Calculated properties

rhombohedral NiCu3Al3 (R3m, #160); EAM (force field) (remark: doubtful: it relaxed to a cell whose proportions differ from the given one's by over 8%); Hill shear modulus 24.82 GPa; isotropic Young's modulus in the Voigt–Reuss–Hill (VRH) scheme 67.78 GPa; single-crystal elastic constant C11 124.5 GPa; single-crystal elastic constant C12 64.12 GPa; single-crystal elastic constant C13 58.06 GPa; single-crystal elastic constant C33 147.4 GPa